DFT results

compound  symmetry  system  functional  remark  result
Hf3ZrS7Se  Pm  Pt substituting for Hf (site 2 of 3), 1 in 6  r2SCAN+D3(BJ)  -  substitutional energy 5.17 eV
Ni5GaBi  P4/mmm  neutral Ni-on-Ga antisite, 28-atom cell  optB86b-vdW  -  density of states within about 0.4 eV of the Fermi energy 1.039 states/eV per atom; DOS spin polarization near E_F -7.43 %; net spin magnetic moment per cell 1.307 μB; largest atomic spin magnetic moment 0.356 μB
monoclinic Sc6Se2S3  C2/m, monoclinic  P_{S} (site 2 of 2), substituted fraction x = 1/9  DFT-r2SCAN  -  lattice constant a 6.418 Å; cell length b 11.11 Å; c lattice constant 6.510 Å; average of the 6 shortest interatomic distances from the doping site 2.553 Å; atomic volume change ΔΩ/Ω_0 0.521 %
V2MoCr  Fm-3m  neutral V-on-Mo antisite, 32-atom cell, from the pure elements  DFT (LDA)  doubtful: it includes the strain energy of another functional's geometry  energy of formation 0.31 eV
lithium niobite (LiNbO2)  -  Fe_{Nb}, substituted fraction x = 1/8  DFT-PBEsol  -  substitutional energy 3.48 eV
tetragonal ordered Ga0.75Al0.25Sb  P-4m2, tetragonal  Zn_{Ga} (site 1 of 2), substituted fraction x = 1/12  DFT (LDA)  doubtful: it includes the strain energy of another functional's geometry  substitutional energy 0.60 eV
tetragonal SrCa2Zn2  I4/mmm, tetragonal  -  TM  doubtful: it includes the strain energy of another functional's geometry  formation energy from the elements 0.00 eV/atom
Nb6Mo5Rh  C2/m  neutral Nb vacancy (next to 6 Mo and 2 Rh), 24-atom cell  DFT-HSE06  -  density of states within about 0.4 eV of the Fermi energy 0.629 states/eV per atom
CoNiAs  Pnma  -  DFT-PBEsol  -  density of states within about 0.4 eV of the Fermi energy 0.614 states/eV per atom; G_Hill 59.80 GPa; isotropic Young's modulus in the Voigt–Reuss–Hill (VRH) scheme 163.3 GPa; Voigt-Reuss-Hill Poisson ratio ν_VRH 0.365; speed of sound (longitudinal, polycrystalline) 5.587 km s⁻¹; transverse elastic wave velocity in the polycrystal 2.573 km s⁻¹
orthorhombic Ti2TaRuAl4  Pmm2, orthorhombic  neutral Ti_{Ta}, calculated in a cell of 32 atoms  DFT-HSE06  -  density of states within about 0.4 eV of the Fermi energy 0.478 states/eV per atom
heterogenite-3R (HCoO2)  -  (11-20) slab, film thickness 11.4 Å  BEEF-vdW  -  largest atomic spin magnetic moment 2.571 μB
AgBi2O3F  P21/m  neutral Bi vacancy (next to 5 O), 28-atom cell, from the pure elements  SevenNet-0 (machine-learned potential)  -  energy of formation 4.94 eV